Calculated properties

Compound & Symmetry & System & Functional & Remark & Substitution energy [eV] \\
\hline
Hg4SiSe6 & Cc & Al substituting for Si, 1 in 4 & DFT-LDA & doubtful: it includes the strain energy of another functional's geometry & -0.07 \\